Computed values

When the band of the As-H stretch of AsH2 bonded to Si (the lower in wavenumber of 2 such; one mode per cell) at the reacting site after the step AsH3(g) → AsH2* + H* (at the two atoms of one dimer (bare Si and bare Sn)) on clean Si(001)-2×1 (2.4 nm² cell) is calculated with rev-vdW-DF2 (remark: not checked against measurements; the product may have lower forms), the surface-normal component of the infrared intensity per cell is 0.4 km/mol.
We ran GGA-PBEsol on the band of the bend of OH bonded to Hf (mixed with the torsion of OH bonded to Si; one mode per cell) at the reacting site after the step Hf-O-H* + TiCl4 → Hf-O-TiCl3* + HCl (earlier: HfCl4 binds at O-H and loses Cl as HCl, then H2O replaces the grafted group's Cl with OH, releasing HCl (three times)) on hydroxylated (101) face of α-cristobalite SiO2 with 4.9 OH nm⁻² present as single silanols (1.6 nm² surface cell) (remark: not checked against measurements; the product may have lower forms) and found that its surface-normal component of the infrared intensity per cell is 8.2 km/mol.
We ran GGA-PBEsol on the band of the rock of NH2 bonded to Si (the higher in wavenumber of 2 such; one mode per cell) at the reacting site before the step N-H* + SiMe3(NMe2) → N-SiMe3* + HNMe2 on amorphous Si3N4 surface carrying 4.3 × 10¹⁴ NH2/cm² and 4.3 × 10¹⁴ NH/cm² (1.2 nm² surface cell) (remark: not checked against measurements; one small patch, and a learned potential made the glass; rough, from few k-points) and found that its total in-plane IR intensity per cell (both components added) is 160 km/mol.
When the band of the Hf-Cl stretch of Cl bonded to Hf (the lower in wavenumber of 2 such; one mode per cell) at the reacting site after the step HfCl4 → HfCl3* + Cl* on bare C-type In2O3(111) (1.8 nm² surface cell) is calculated with r2SCAN+rVV10 (remark: not checked against measurements; the product may have lower forms), the surface-normal component of the infrared intensity per cell is 24 km/mol.
We ran GGA-PBEsol on the band of the Ti-Cl stretch of Cl bonded to Ti (mixed with the Ti-Cl stretch of Cl bonded to Ga and Ti; Zn-O stretch of OH bonded to two Zn; the lower in wavenumber of 2 such; one mode per cell) at the reacting site after the step O-H* + TiCl4 → O-TiCl3* + HCl on a-InGaZnO4 surface at a coverage of 6.9 OH/nm² (1.2 nm² surface cell) (remark: not checked against measurements; one small patch, and a learned potential made the glass; the product may have lower forms; less sure, as it couples to atoms that were held) and found that its surface-normal component of the infrared intensity per cell is 16 km/mol.
When the band of the symmetric N-C stretch of CH3 bonded to N (one mode per cell) at the reacting site after the step O-H* + SiMe2(NMe2)2 → O-SiMe2(NMe2)* + HNMe2 on hydroxylated m-HfO2(-111) (2.3 terminal OH and 2.3 μ-OH per nm²) (1.3 nm² surface cell) is calculated with rev-vdW-DF2 (remark: not checked against measurements; the product may have lower forms), the surface-normal component of the infrared intensity per cell is 16 km/mol.
We ran GGA-PBEsol on the band of the up-and-down vibration of H bonded to three Ru (one mode per cell) at the reacting site after the step MeOH → OMe* + H* (MeOH dissociates at a bond to H) on Ru(0001) with 0.25 ML of O in hcp hollows, (2×2) (1.0 nm² surface cell) (remark: not checked against measurements; the product may have lower forms) and found that its surface-normal component of the infrared intensity per cell is 0.7 km/mol.
When the band of the symmetric C-H stretch of CH2 bonded to C and three Mo (one mode per cell) at the reacting site after the step ZnEt2 → ZnEt* + Et* on bare Mo(110) surface (1.1 nm² surface cell) is calculated with GGA-PBEsol (remark: not checked against measurements; the product may have lower forms), the surface-normal component of the infrared intensity per cell is 0.2 km/mol.
When the band of the bend of OH bonded to three Y (the lower in wavenumber of 2 such; one mode per cell) at the reacting site after the step O-H* + MoO2Cl2 → O-MoO2Cl* + HCl on Y2O3(111) (bixbyite, hydroxylated, 3.1 bridging OH/nm²) (1.9 nm² surface cell) is calculated with rev-vdW-DF2 (remark: not checked against measurements; the product may have lower forms), the surface-normal component of the infrared intensity per cell is 1.2 km/mol.